Simulation summary

tetragonal GeO2(100) covered by cubic HoRh(100) / r2SCAN+rVV10 (remark: this method failed a lab check: work of separation) / W_sep 3.93 J m-2
P3121 Se(10-10) on I-4 BAsO4(100) / r2SCAN+rVV10 / W_sep 0.162 J m-2 / shortest film–substrate distance 2.80 Å / interface dipole -0.00880 eV
P63/mmc Hf(10-10) on R-3m B6P(10-11) / r2SCAN+rVV10 (remark: this method failed a lab check: work of separation) / W_sep 4.65 J m-2
cubic Rb2Se(111) covered by cubic K2Te(111) / r2SCAN+rVV10 / W_sep 0.411 J m-2 / shortest film–substrate distance 3.37 Å / interface dipole 0.568 eV